Calculated properties

We ran GGA-PBEsol on Ga4GeAs2Se (space group #121) (remark: without LO-TO splitting) and found that its highest phonon wavenumber at q = 0 (without LO–TO splitting) is 284 cm-1.